{"compound": "pristine (-111) facet of m-ZrO2", "system": "surface Zr atom (bonded to 6 O, and to O of the adsorbate; 1.4 Å below the adsorbate-free surface's top heavy atom) beside adsorbed atomic O, adsorption density 0.75 nm⁻²", "method": "r2SCAN ΔSCF on r2SCAN+rVV10 geometries", "remark": "its lab check passed, but had no case like this; its calibration, in a metal, may not carry over; less sure for a transition metal in a compound", "Zr 3d5/2 core ionization energy (relative to the vacuum level of the surface with no adsorbate, calibrated using one experimental peak) [eV]": 186.96}